Simulation summary

At the r2SCAN+rVV10 level, the band of the Hf-O stretch of OH bonded to Hf (mixed with the motion of the slab's own bonds; torsion of OH bonded to Hf; one mode per cell) at the reacting site before the step O-H* + HfCl4 → O-HfCl3* + HCl on hydroxylated m-HfO2(-111) (2.3 terminal OH and 2.3 μ-OH per nm²) (1.3 nm² per periodic cell) (remark: less sure, as it couples to atoms that were held) shows a participation of the named motion in the band of 43 %. At the transition-state theory on r2SCAN+rVV10 level, the reaction [C5H13O2Si]* + Mo(CO)6 → [C5H13O2Si]Mo(CO)5* + CO at a full inhibitor layer of trimethoxy(propyl)silane (bound by Si(nPr)(OMe)3 → SiC5H13O2* + CH2O* + ½ H2; 2.0 per nm²) on bare Mo(110) (1.54 nm² cell, gas at 10 Pa) (remark: not checked against measurements; from a constrained structure, not a true saddle; the top may be a constrained point on the way into the layer; with estimated vibrations) shows an Arrhenius activation energy of the reaction from the adsorbed state at 250 °C of 0.70 eV, a log10 of the prefactor of the reaction from the adsorbed state in s⁻¹ at 250 °C of 10.8, a log10 of the forward rate constant from the adsorbed state (s⁻¹) at 250 °C of 4.0, a common logarithm of the rate coefficient for the reverse process (per second) at 250 °C of -0.2 and a log10 of the probability of reaction per gas-surface collision at 250 °C of -8.3. According to r²SCAN, an O atom (bonded to 1 Ga and 3 Zn; 3.55 Å from the defect) at an O vacancy (charge 0; the missing O was bonded to 1 In, 1 Ga and 1 Zn; nearest metals In at 1.6 Å, Ga at 1.6 Å, Zn at 2.7 Å, Zn at 3.1 Å and Ga at 3.4 Å) in InGaZnO4 in the amorphous phase (remark: not checked against measurements; a learned potential made the glass; with the core hole its sign may differ) has an O 1s XPS binding energy shift (initial-state approximation) referenced to the mean of all O sites in the defect-free film of 0.18 eV and an O 1s binding energy shift without final-state effects, relative to the same atom in the absence of the defect of -0.07 eV. According to r2SCAN+rVV10 with HSE06 band edges + a hydrogenic model with r2SCAN's band mass, a silver interstitial defect in ZB indium arsenide (optimal growth conditions for doping, Ag at 0 eV on a chemical-potential scale where the pure element is 0) (remark: a lower state may be missing; not checked against measurements) has an E_form at the VBM (q = 0) of 1.06 eV. At the HSE level, Au on Si's site in beta-Si3N4 [P63/m] (charge +1, spin 1, about C1 symmetry, nucleus: Si with 4 N at 1.70 to 1.76 Å, 1.76 Å from the atom with the most spin) (remark: the isotropic part lacks core polarization) shows a ²⁹Si a_iso of 6.56 MHz and an A_dip(²⁹Si) (A∥ = A_iso + 2A_dip) of -0.29 MHz. At the r2SCAN+rVV10 level, polar orthorhombic (Pca21) ZrO2 ((011) film at -3% biaxial strain) shows a crystallographic density of 6.231 g/cm³ and an effective phonon frequency of the polar modes of 318 cm⁻¹. At the RPBE//rev-vdW-DF2 level, an adlayer of acac on Al/Co-terminated CoAl(110) (1.6 nm² cell, acac: acetylacetonate) (remark: not checked against measurements; the surface itself rearranges) shows an E_f/adsorbate (mean) at 3.8 per nm², gas references CH4, H2O and H2 of 6.98 eV. According to r2SCAN+rVV10, a polar Pca2_1 HfO2(001) slab between the Zr faces of two ZrN(111) electrodes shorted together (8 cation planes thick, rock-salt ZrN strained to fit the film, abrupt single-domain model, polarization counted from cubic fluorite, at the interface that the polarization points away from) (remark: not checked against measurements; the electrode is strained by up to 6.9%) has a number of contacts per unit area between film O and electrode Zr atoms of 22.9 per nm², a min. contact length (film O to electrode Zr) of 2.20 Å, an average contact length d_avg from oxygen in the film to zirconium in the electrode of 2.30 Å, a number of contacts per unit area between film Hf and electrode Zr atoms of 26.7 per nm², a min. contact length (film Hf to electrode Zr) of 3.12 Å and an average contact length d_avg from hafnium in the film to zirconium in the electrode of 3.59 Å. At the r2SCAN+rVV10//rev-vdW-DF2 level, the reaction cyclo[C(CH2CH3)(SiCl)CHCHCHCH]* → (EtCp)* + SiCl* on Ni/Si-terminated NiSi(010) (axes b < a < c) (remark: the same calculation in rev-vdW-DF2 missed its lab check) shows a reaction barrier measured from the adsorbed reactant of 0.87 eV. At the HSE06 on r2SCAN+rVV10 geometries level, ZB AlN containing 8.33% boron and 8.33% lutetium (cation basis) (stress-free, Al40B4Lu4N48 SQS supercell, one configuration) (remark: this method missed its lab check) shows a computed bandgap energy (counting any defect levels) of 4.09 eV. At the r2SCAN on HSE06 geometries level, the fluorine–phosphorus complex (F_i–P_Si) in low quartz (silica) (spin-1/2 center with charge +1 and roughly C1 symmetry) (remark: HSE06, which gave the structure, may spread the hole too far) shows a spin population summed over all F atoms of 0.01 electrons, a spin population summed over all O atoms of 1.00 electrons, a spin population summed over all P atoms of 0.00 electrons and a spin population summed over all Si atoms of -0.01 electrons. According to r²SCAN, calcium- and titanium-codoped wurtzite AlN, with 16.7% and 16.7% of cation sites occupied, respectively ((0001) growth plane, 0% biaxial strain, disorder represented by a single quasi-random Al32Ca8Ti8N48 supercell) (remark: not checked against measurements) has a longitudinal sound velocity v_33^D of 8.85 km s⁻¹. According to B3LYP-D4/C-PCM with no outer waters, the aqueous [CrO2Cl(OH)] complex (tetrahedral, S = 0) has a largest harmonic wavenumber of 3664 cm⁻¹. According to PW6B95-D3(BJ)//ωB97X-D3(BJ), the gas-phase reaction Si(CH3)3(NHSi(CH3)3) + C6H5OH → Si(CH3)3(OC6H5) + Si(CH3)3(NH2) (second reactant: a molecular model of a phenolic hydroxyl; surface modeled: an oxidised carbon mask, or a resist) (remark: not checked against measurements) has a 298 K reaction enthalpy of -32.6 kJ/mol. At the ωB97X-D3(BJ) level, gaseous ZrBr2 (name: zirconium dibromide) shows a stockholder (Hirshfeld) charge on Zr of 0.43 e, a net charge on each Br atom from Hirshfeld population analysis of -0.22 e, an unpaired spin population on zirconium from Hirshfeld analysis of 1.93 and a Hirshfeld spin population on each Br atom of 0.04. According to HSE, gallium-site silver in monoclinic gallium oxide (most stable configuration of each charge state) (remark: not checked against measurements) has a relaxation volume (charge state -1, electron reservoir at the VBM) of 10.3 Å³ and a relaxation volume in charge state -1 with the Fermi level at the conduction band minimum of 2.9 Å³. According to r2SCAN+rVV10, the perovskite compound SrZrO3 (Pnma phase, (001) film biaxially strained by +3%, pseudocubic setting with a ≤ b) (remark: not checked against measurements) has a cell length a of 4.223 Å, a b-axis lattice constant of 4.223 Å, a cell parameter along the c axis of 4.025 Å, a V/Z of 71.78 Å³ and an average cation–anion–cation bond angle between linked octahedra of 156.9 deg. According to PBE0-D3(BJ)//ωB97X-D3(BJ), the reaction CF3SH(g) + e⁻ → CF3(g) + SH⁻(g) (parent molecule: trifluoromethanethiol) (remark: not checked against measurements) has a thermochemical threshold E_th(0 K) of 0.98 eV. At the ωB97M-V/C-PCM//B3LYP-D4 level, Ge-H cleavage in Ge(GeH3)2(OH)-H by F⁻ (Ge cluster model, aqueous) (3 further explicit waters, etchant at 1 mol/L, a second alternative to the lowest path found, direct path with no adduct) (remark: this method missed its lab check; ωB97M-V's barriers for Ge and SiGe are far above those from measured etch rates) shows an activation free energy at 25 °C (largest rise from the reactants or any earlier minimum) of 142.5 kJ/mol. At the ωB97X-D3(BJ) level, gaseous Co(SiH3)(CO)2⁺ (doublet, rearranged, cation of: dicarbonyl(silyl)cobalt) shows a stockholder (Hirshfeld) charge on Co of 0.19 e and an unpaired spin population on cobalt from Hirshfeld analysis of 1.22. At the PBE0-D3(BJ)//ωB97X-D3(BJ) level, the gas-phase reaction HfCl4 + Si(NH2)(OSiH3)3 → Hf(NH2)Cl3 + SiCl(OSiH3)3 (second reactant: a molecular model of an amino group on oxide; surface modeled: silicon oxynitride) (remark: not checked against measurements; the saddle lies below the separated products; another of the model's groups binds in the highest saddle, which may lie too low) shows an enthalpic barrier at 298 K from infinitely separated reactants along the singlet reaction path of -3.1 kJ/mol. According to r2SCAN + a Boltzmann size-effect model, L21 MgNi2Sn (monocrystalline with (110) top facet, current flow in the plane of that facet and normal to [1-10], zero surface specularity) (remark: not checked against measurements; its bulk resistivity comes from a calculation that missed its lab check) has a resistivity at 295 K for a film thickness of 5 nm of 16.6 uOhm cm, a resistivity at 295 K for a film thickness of 10 nm of 13.1 uOhm cm and a resistivity at 295 K for a film thickness of 20 nm of 11.0 uOhm cm. At the LAK on r2SCAN geometries level, an O atom (bonded to 4 In at 2.06 to 2.26 Å) in a-InGaO (In:Ga = 3:1) (quenched structure 2, no defects) (remark: such values missed their lab check; a learned potential made the glass) shows an oxygen-17 quadrupolar coupling C_Q of -2.56 MHz. At the collision-limit rate theory on ωB97M-V//ωB97X-D3(BJ) level, the gas-phase ligand exchange Co(CH2CHCH2)(CO)3 + Al(CH3)2Cl → CoCl(CO)3 + Al(CH2CHCH2)(CH3)2 (remark: not checked against measurements; no saddle was found, and the real rate may be far lower; needs a change of spin, so may be far slower) shows a log10 of an upper bound on the reaction probability per collision (100 °C, triplet path, high-pressure limit) of -8.2, a log10 of an upper bound on the reaction probability per collision (200 °C, triplet path, high-pressure limit) of -6.0, a log10 of an upper bound on the reaction probability per collision (300 °C, triplet path, high-pressure limit) of -4.6 and a log10 of an upper bound on the reaction probability per collision (400 °C, triplet path, high-pressure limit) of -3.6. According to r²SCAN, S grain-boundary diffusion in fcc Ag along the Σ5 (210)[001] symmetric tilt boundary (remark: this method missed its lab check) has an E(substitutional S) − E(most stable S state there) of 0.00 eV and an energy of the S interstitial/interstitialcy relative to the lowest-energy S configuration there of 0.19 eV. At the B3LYP-D4/C-PCM level, the second transition state in the aqueous oxidation of the Si-Si bond of Si(SiH3)(OH)F-SiH3 (a cluster model of silicon) by H2O2 (3 further explicit waters, etchant at 1 mol/L, multistep oxidation; at this point: Si-O forms, Si-Si breaks, O-O breaks and H transfer) shows a Si–Si(leaving group) distance of 2.447 Å and a modulus of the imaginary frequency ω_i of 496 cm⁻¹. According to optB86b-vdW, a 4-layer stack of GaS in AbbA BccB AbbA BccB stacking (sites labeled bottom to top, uppercase for anions and lowercase for cations) (remark: not checked against measurements) has an a (constrained to the monolayer lattice constant a_ML) of 3.592 Å, an interlayer binding energy E_b per interface of 19.26 meV Å⁻², a potential step (top vacuum minus bottom vacuum) of -15.8 mV and an out-of-plane 2D polarisation (positive upwards) of -0.140 pC/m. According to HSE, V_O + H near the interface of a-Al2O3 on a-InGaZn4O7 (in the amorphous InGaZn4O7, 0.2 Å away from interface 2) (remark: one site in one model; a lower structure may be missing; the passivant doesn't stay bonded at the defect; includes a wider rearrangement of the stack; not checked against measurements) has a passivation reaction energy referenced to H2 molecules, with the Fermi level at mid-gap of amorphous InGaZn4O7 (negative = exothermic) of -2.15 eV. According to PBE0-D3(BJ)//ωB97X-D3(BJ), the gas-phase dissociative electron attachment e⁻ + Si(SiH3)3 → Si(SiH3)2 + SiH3⁻ (remark: not checked against measurements) has a thermochemical threshold E_th(0 K) of 1.50 eV. According to r2SCAN-D4//PBE0-D3(BJ), gaseous Ru(acac)2 (acac: acetylacetonato) has a singlet–triplet splitting, E_S − E_T of 74.4 kJ/mol. At the ωB97M-V//ωB97X-D3(BJ) level, the pre-reactive complex for gas-phase ligand exchange between PtF6 and BH3 to form PtHF5 and BH2F (triplet multiplicity) (remark: not checked against measurements; strong spin-orbit coupling is left out) shows a H(298 K) − ΣH(free reactants, 298 K) of -236.3 kJ/mol. At the ωB97M-V/SMD//B3LYP-D4 level, the aqueous cleavage of the Si-Si bond of Si(OSiH3)2(SiH3)-SiH3 (a cluster model of silicon under its native oxide) by HF (with 3 extra explicit water molecules and 1 M etchant, via an associative route other than the lowest route identified) (remark: this method missed its lab check) shows an activation free energy at 25 °C (largest rise from the reactants or any earlier minimum) of 85.7 kJ/mol.